## Ga₂NP (space group R3m), pressure: 12 GPa
LDA results
density of electronic states g(E) within roughly 0.2 eV on either side of the Fermi level: 0.072 states/eV per atom